At the HSE06 on r2SCAN geometries level, an In atom (neighbours O at 2.11, 2.16, 2.18, 2.20, 2.33 and 2.40 Å; nearest metal Ga at 3.17 Å; 6.76 Å from the defect) at an O vacancy holding one H (charge 0; as H on metal; the missing O was bonded to 3 Ga; nearest metals Ga at 1.8 Å, Ga at 2.1 Å, Ga at 2.3 Å, Ga at 3.2 Å and Ga at 3.3 Å) in amorphous In-Ga oxide (In:Ga = 1:5) (remark: a learned potential made the glass; it may ionize in a larger cell; this form is never the stable one in HSE06) shows a s-like net spin within the atom's PAW radius of 0.001 electrons, an α minus β p-electron population in the atom's PAW sphere of 0.000 electrons and a n_d↑ − n_d↓ in the atom's PAW sphere of 0.000 electrons.

According to LAK on r2SCAN geometries, a Zn atom (neighbours O at 1.90, 1.99 and 2.06 Å; nearest metal Zn at 2.73 Å; 1.7 Å from the defect) with the most spin in its sphere at an O vacancy (charge +1; the missing O was bonded to 1 Ga and 2 Zn; nearest metals Zn at 1.7 Å, Zn at 1.8 Å, Ga at 2.5 Å, Zn at 2.7 Å and Zn at 2.8 Å) in amorphous GaZnO_x (Ga/Zn = 1/5) (remark: a learned potential made the glass; this form is never the stable one in HSE06) has a s-like net spin within the atom's PAW radius of 0.076 electrons, an α minus β p-electron population in the atom's PAW sphere of 0.070 electrons and a n_d↑ − n_d↓ in the atom's PAW sphere of 0.000 electrons.

According to r²SCAN, a Zn atom (neighbours O at 1.90, 2.13, 2.15 and 2.41 Å; nearest metal Ga at 2.72 Å; 1.62 Å from the defect) at an O vacancy (charge +1; the missing O was bonded to 1 Ga and 2 Zn; nearest metals Zn at 1.6 Å, Ga at 1.8 Å, Zn at 2.4 Å, Zn at 2.6 Å and Ga at 2.8 Å) in amorphous oxide with a metal composition of In:Ga:Zn = 1:3:6 (remark: a learned potential made the glass; this form is never the stable one in HSE06) has a s-like net spin within the atom's PAW radius of 0.044 electrons, an α minus β p-electron population in the atom's PAW sphere of 0.037 electrons and a n_d↑ − n_d↓ in the atom's PAW sphere of 0.014 electrons.

At the r²SCAN level, an In atom (neighbours O at 2.11, 2.20, 2.22 and 2.49 Å; nearest metal Zn at 2.80 Å; 3.05 Å from the defect) with the most spin in its sphere at an O vacancy holding one H (charge 0; as H on metal; the missing O was bonded to 2 In and 2 Zn; nearest metals Zn at 1.7 Å, Zn at 1.7 Å, In at 2.7 Å, Ga at 3.0 Å and In at 3.2 Å) in InGaZnO4 (amorphous, quench rate = 270 K/ps) (remark: a learned potential made the glass; the structure isn't a minimum in HSE06; it may ionize in a larger cell; this form is never the stable one in HSE06) shows a s-like net spin within the atom's PAW radius of 0.178 electrons, an α minus β p-electron population in the atom's PAW sphere of 0.078 electrons and a n_d↑ − n_d↓ in the atom's PAW sphere of 0.000 electrons.

According to LAK on r2SCAN geometries, an H atom (neighbours Zn at 1.68 Å (which has 4 O), In at 2.39 Å (5 O); nearest O at 2.44 and 2.60 Å) with the most spin in its sphere at interstitial H (charge 0; as H on metal; nearest metals Zn at 1.7 Å, In at 2.4 Å, Zn at 2.8 Å, In at 2.9 Å and Zn at 3.1 Å) in amorphous In-Zn oxide (In:Zn = 1:2) (remark: a learned potential made the glass; the structure isn't a minimum in HSE06; this form is never the stable one in HSE06) has a s-like net spin within the atom's PAW radius of 0.184 electrons.

According to LAK on r2SCAN geometries, an O atom (neighbours Ga at 1.94 Å (which has 5 O), Zn at 2.05 Å (4 O), Zn at 2.15 Å (4 O), In at 2.34 Å (6 O); 2.47 Å from the defect) at interstitial H (charge 0; as H on metal; nearest metals Zn at 1.7 Å, Ga at 2.5 Å, Ga at 2.8 Å, Ga at 2.9 Å and In at 2.9 Å) in amorphous oxide with a metal composition of In:Ga:Zn = 1:2:1 (remark: a learned potential made the glass; this form is never the stable one in HSE06) has a s-like net spin within the atom's PAW radius of 0.004 electrons and an α minus β p-electron population in the atom's PAW sphere of 0.107 electrons.

At the HSE06 on r2SCAN geometries level, an O atom (neighbours Zn at 1.88 Å (which has 4 O), Zn at 1.93 Å (3 O), In at 2.13 Å (6 O); 2.49 Å from the defect) at interstitial H (charge 0; as H on metal; nearest metals Zn at 1.6 Å, Zn at 1.7 Å, Zn at 1.9 Å, Zn at 3.2 Å and Zn at 3.2 Å) in amorphous In-Ga-Zn oxide (In:Ga:Zn = 2:1:3) (remark: a learned potential made the glass; the structure isn't a minimum in HSE06; this form is never the stable one in HSE06) shows a s-like net spin within the atom's PAW radius of 0.004 electrons and an α minus β p-electron population in the atom's PAW sphere of 0.090 electrons.

At the r²SCAN level, an In atom (neighbours O at 2.05, 2.07, 2.12, 2.28 and 2.29 Å; nearest metal Zn at 3.07 Å; 4.7 Å from the defect) at an O vacancy (charge +1; the missing O was bonded to 4 Zn; nearest metals Zn at 1.7 Å, Zn at 2.0 Å, Zn at 2.4 Å, Zn at 2.5 Å and Zn at 3.4 Å) in amorphous InZnO_x (In/Zn = 1/3) (remark: a learned potential made the glass; this form is never the stable one in HSE06) shows a s-like net spin within the atom's PAW radius of 0.005 electrons, an α minus β p-electron population in the atom's PAW sphere of 0.003 electrons and a n_d↑ − n_d↓ in the atom's PAW sphere of 0.001 electrons.

According to r²SCAN, an O atom (neighbours Ga at 1.85 Å (which has 4 O), Ga at 1.86 Å (5 O), Zn at 2.05 Å (4 O); H at 2.14 Å; 2.14 Å from the defect) at interstitial H (charge 0; as H on metal; nearest metals Zn at 1.8 Å, Ga at 2.7 Å, Zn at 2.9 Å, In at 2.9 Å and In at 3.2 Å) in amorphous oxide with a metal composition of In:Ga:Zn = 1:1:2 (remark: a learned potential made the glass; the structure isn't a minimum in HSE06; this form is never the stable one in HSE06) has a s-like net spin within the atom's PAW radius of 0.006 electrons and an α minus β p-electron population in the atom's PAW sphere of 0.071 electrons.

According to r²SCAN, a Zn atom (neighbours O at 1.87, 1.89 and 1.97 Å; nearest metal Zn at 2.87 Å; 1.81 Å from the defect) at an O vacancy (charge +1; the missing O was bonded to 1 Ga and 3 Zn; nearest metals Ga at 1.7 Å, Zn at 1.8 Å, Zn at 2.6 Å, Zn at 2.6 Å and Zn at 3.5 Å) in amorphous GaZnO_x (Ga/Zn = 1/2) (remark: a learned potential made the glass; this form is never the stable one in HSE06) has a s-like net spin within the atom's PAW radius of 0.009 electrons, an α minus β p-electron population in the atom's PAW sphere of 0.026 electrons and a n_d↑ − n_d↓ in the atom's PAW sphere of 0.021 electrons.

According to r²SCAN, an H atom (neighbours Zn at 1.75 Å (which has 3 O), Ga at 1.88 Å (4 O); nearest O at 2.55 and 2.59 Å; H at 1.77 Å) with the most spin in its sphere at an O vacancy holding two H (charge +1; as two H on metals; the missing O was bonded to 2 Ga and 1 Zn; nearest metals Zn at 1.8 Å, Ga at 1.9 Å, Ga at 2.2 Å, Ga at 3.0 Å and Ga at 3.3 Å) in amorphous Ga-Zn oxide (Ga:Zn = 2:1) (remark: a learned potential made the glass; the structure isn't a minimum in HSE06; this form is never the stable one in HSE06) has a s-like net spin within the atom's PAW radius of 0.177 electrons.

According to HSE06 on r2SCAN geometries, an H atom (neighbours In at 2.20 Å (which has 6 O); nearest O at 2.30 and 2.39 Å) with the most spin in its sphere at interstitial H (charge 0; as H on metal; nearest metals In at 2.2 Å, In at 2.6 Å, Ga at 2.6 Å, In at 2.7 Å and In at 3.0 Å) in amorphous oxide with a metal composition of In:Ga:Zn = 4:1:1 (remark: a learned potential made the glass; the structure isn't a minimum in HSE06; this form is never the stable one in HSE06) has a s-like net spin within the atom's PAW radius of 0.302 electrons.

At the LAK on r2SCAN geometries level, a Ga atom (neighbours O at 1.86, 1.92, 1.92 and 1.94 Å; nearest metal Ga at 2.83 Å; 2.12 Å from the defect) at an O vacancy (charge +1; the missing O was bonded to 3 Ga and 1 Zn; nearest metals Ga at 1.7 Å, Ga at 2.1 Å, Ga at 2.1 Å, Zn at 2.7 Å and Ga at 3.5 Å) in amorphous GaZnO_x (Ga/Zn = 5/1) (remark: a learned potential made the glass; this form is never the stable one in HSE06) shows a s-like net spin within the atom's PAW radius of 0.010 electrons, an α minus β p-electron population in the atom's PAW sphere of 0.033 electrons and a n_d↑ − n_d↓ in the atom's PAW sphere of 0.015 electrons.

At the r²SCAN level, an O atom (neighbours Ga at 1.89 Å (which has 4 O), In at 2.08 Å (5 O), In at 2.21 Å (6 O); H at 1.86 Å; 1.86 Å from the defect) at interstitial H (charge 0; as H on metal; nearest metals In at 2.0 Å, In at 2.2 Å, Ga at 2.3 Å, In at 2.5 Å and In at 3.3 Å) in amorphous oxide with a metal composition of In:Ga:Zn = 4:2:3 (remark: a learned potential made the glass; this form is never the stable one in HSE06) shows a s-like net spin within the atom's PAW radius of 0.009 electrons and an α minus β p-electron population in the atom's PAW sphere of 0.173 electrons.

At the LAK on r2SCAN geometries level, a Zn atom (neighbours O at 1.91, 1.99 and 2.06 Å; nearest metal Zn at 2.87 Å; 1.91 Å from the defect) at an O vacancy (charge +1; the missing O was bonded to 4 Zn; nearest metals Zn at 1.9 Å, Zn at 1.9 Å, Zn at 2.1 Å, Zn at 2.8 Å and Ga at 3.3 Å) in amorphous GaZnO_x (Ga/Zn = 1/1) (remark: a learned potential made the glass; this form is never the stable one in HSE06) shows a s-like net spin within the atom's PAW radius of 0.041 electrons, an α minus β p-electron population in the atom's PAW sphere of 0.032 electrons and a n_d↑ − n_d↓ in the atom's PAW sphere of 0.012 electrons.

According to LAK on r2SCAN geometries, an O atom (neighbours Ga at 1.96 Å (which has 4 O), Ga at 2.01 Å (5 O), In at 2.14 Å (6 O), In at 2.48 Å (6 O); 2.43 Å from the defect) at an O vacancy (charge +1; the missing O was bonded to 3 Ga; nearest metals Ga at 1.6 Å, Ga at 1.9 Å, Ga at 2.2 Å, In at 3.2 Å and Ga at 3.7 Å) in amorphous In-Ga oxide (In:Ga = 1:2) (remark: a learned potential made the glass; this form is never the stable one in HSE06) has a s-like net spin within the atom's PAW radius of 0.007 electrons and an α minus β p-electron population in the atom's PAW sphere of 0.042 electrons.

According to HSE06 on r2SCAN geometries, an In atom (neighbours O at 2.06, 2.07, 2.12, 2.12 and 2.40 Å; nearest metal Ga at 3.17 Å; 3.98 Å from the defect) at an O vacancy holding one H (charge 0; as H on metal; the missing O was bonded to 3 In and 1 Ga; nearest metals Ga at 1.6 Å, In at 2.3 Å, In at 2.5 Å, In at 3.6 Å and Ga at 3.8 Å) in amorphous oxide with a metal composition of In:Ga:Zn = 3:1:1 (remark: a learned potential made the glass; it may ionize in a larger cell; this form is never the stable one in HSE06) has a s-like net spin within the atom's PAW radius of 0.005 electrons, an α minus β p-electron population in the atom's PAW sphere of 0.003 electrons and a n_d↑ − n_d↓ in the atom's PAW sphere of 0.000 electrons.

According to r²SCAN, an O atom (neighbours Ga at 1.91 Å (which has 5 O), Ga at 2.02 Å (6 O), Ga at 2.33 Å (5 O); H at 0.996 Å; 1.0 Å from the defect) at interstitial H (charge 0; as a hydroxyl; nearest metals Ga at 2.1 Å, Ga at 2.5 Å, Ga at 2.6 Å, Ga at 3.0 Å and Ga at 3.0 Å) in glassy Ga2O3 (remark: a learned potential made the glass; it may ionize in a larger cell; this form is never the stable one in HSE06) has a s-like net spin within the atom's PAW radius of 0.013 electrons and an α minus β p-electron population in the atom's PAW sphere of 0.054 electrons.

At the r²SCAN level, an O atom (neighbours In at 2.07 Å (which has 4 O), Zn at 2.10 Å (5 O), In at 2.12 Å (5 O), In at 2.16 Å (5 O); 2.83 Å from the defect) with the most spin in its sphere at an O vacancy (charge +1; the missing O was bonded to 3 In; nearest metals In at 2.2 Å, In at 2.2 Å, In at 2.4 Å, Zn at 3.2 Å and Zn at 3.4 Å) in amorphous In-Zn oxide (In:Zn = 1:1) (remark: a learned potential made the glass; it may ionize in a larger cell; this form is never the stable one in HSE06) shows a s-like net spin within the atom's PAW radius of 0.009 electrons and an α minus β p-electron population in the atom's PAW sphere of 0.077 electrons.

At the r²SCAN level, an In atom (neighbours O at 2.14, 2.15, 2.17, 2.17 and 2.45 Å; nearest metal Ga at 3.16 Å; 2.24 Å from the defect) at an O vacancy (charge +1; the missing O was bonded to 3 In and 1 Zn; nearest metals In at 2.1 Å, Zn at 2.2 Å, In at 2.2 Å, In at 2.6 Å and Ga at 3.3 Å) in amorphous In-Ga-Zn oxide (In:Ga:Zn = 2:1:1) (remark: a learned potential made the glass; it may ionize in a larger cell; this form is never the stable one in HSE06) shows a s-like net spin within the atom's PAW radius of 0.044 electrons, an α minus β p-electron population in the atom's PAW sphere of 0.021 electrons and a n_d↑ − n_d↓ in the atom's PAW sphere of 0.004 electrons.

According to LAK on r2SCAN geometries, an O atom (neighbours Ga at 2.06 Å (which has 4 O), In at 2.12 Å (6 O), In at 2.27 Å (5 O), In at 2.29 Å (7 O); 3.04 Å from the defect) at an O vacancy (charge +1; the missing O was bonded to 1 In and 2 Ga; nearest metals Ga at 1.7 Å, Ga at 1.8 Å, In at 2.5 Å, In at 3.5 Å and In at 3.8 Å) in amorphous InGaO_x (In/Ga = 1/1) (remark: a learned potential made the glass; this form is never the stable one in HSE06) has a s-like net spin within the atom's PAW radius of 0.005 electrons and an α minus β p-electron population in the atom's PAW sphere of 0.052 electrons.

According to HSE06 on r2SCAN geometries, a Zn atom (neighbours O at 1.92, 1.97 and 1.98 Å; nearest metal Zn at 2.87 Å; 1.93 Å from the defect) at an O vacancy (charge +1; the missing O was bonded to 1 In and 2 Zn; nearest metals Zn at 1.9 Å, Zn at 1.9 Å, In at 2.3 Å, Zn at 2.8 Å and Zn at 3.1 Å) in amorphous oxide with a metal composition of In:Ga:Zn = 5:1:6 (remark: a learned potential made the glass; it may ionize in a larger cell; this form is never the stable one in HSE06) has a s-like net spin within the atom's PAW radius of 0.039 electrons, an α minus β p-electron population in the atom's PAW sphere of 0.038 electrons and a n_d↑ − n_d↓ in the atom's PAW sphere of 0.007 electrons.

At the HSE06 on r2SCAN geometries level, an In atom (neighbours O at 2.07, 2.09, 2.14, 2.14 and 2.23 Å; nearest metal Ga at 3.11 Å; 4.77 Å from the defect) at an O vacancy (charge +1; the missing O was bonded to 1 In, 1 Ga and 2 Zn; nearest metals Ga at 1.9 Å, Zn at 2.2 Å, Zn at 2.2 Å, In at 2.4 Å and In at 3.5 Å) in amorphous In-Ga-Zn oxide (In:Ga:Zn = 3:2:1) (remark: a learned potential made the glass; it may ionize in a larger cell; this form is never the stable one in HSE06) shows a s-like net spin within the atom's PAW radius of 0.003 electrons, an α minus β p-electron population in the atom's PAW sphere of 0.003 electrons and a n_d↑ − n_d↓ in the atom's PAW sphere of 0.002 electrons.

At the LAK on r2SCAN geometries level, a Ga atom (neighbours O at 1.83, 1.90 and 1.91 Å; nearest metal Zn at 2.86 Å; 1.88 Å from the defect) with the most spin in its sphere at an O vacancy (charge +1; the missing O was bonded to 1 In and 2 Ga; nearest metals Ga at 1.7 Å, Ga at 1.9 Å, In at 2.6 Å, Ga at 3.1 Å and Zn at 3.4 Å) in amorphous oxide with a metal composition of In:Ga:Zn = 2:1:2 (remark: a learned potential made the glass; this form is never the stable one in HSE06) shows a s-like net spin within the atom's PAW radius of 0.058 electrons, an α minus β p-electron population in the atom's PAW sphere of 0.079 electrons and a n_d↑ − n_d↓ in the atom's PAW sphere of 0.012 electrons.

At the r²SCAN level, an In atom (neighbours O at 2.08, 2.10, 2.12, 2.18, 2.21 and 2.51 Å; nearest metal Ga at 2.80 Å; 2.24 Å from the defect) at an O vacancy (charge +1; the missing O was bonded to 1 In and 2 Ga; nearest metals Ga at 1.5 Å, Ga at 1.8 Å, In at 2.2 Å, Ga at 3.4 Å and In at 3.4 Å) in amorphous oxide with a metal composition of In:Ga:Zn = 1:4:1 (remark: a learned potential made the glass; this form is never the stable one in HSE06) shows a s-like net spin within the atom's PAW radius of -0.002 electrons, an α minus β p-electron population in the atom's PAW sphere of -0.002 electrons and a n_d↑ − n_d↓ in the atom's PAW sphere of 0.001 electrons.

At the r²SCAN level, a Ga atom (neighbours O at 1.81, 1.83, 1.87 and 1.90 Å; nearest metal Zn at 3.04 Å; 4.14 Å from the defect) at an O vacancy (charge +1; the missing O was bonded to 1 In, 1 Ga and 1 Zn; nearest metals Ga at 1.7 Å, Zn at 2.0 Å, In at 2.5 Å, Ga at 3.1 Å and In at 3.4 Å) in amorphous oxide with a metal composition of In:Ga:Zn = 1:3:2 (remark: a learned potential made the glass; this form is never the stable one in HSE06) shows a s-like net spin within the atom's PAW radius of 0.003 electrons, an α minus β p-electron population in the atom's PAW sphere of 0.005 electrons and a n_d↑ − n_d↓ in the atom's PAW sphere of 0.002 electrons.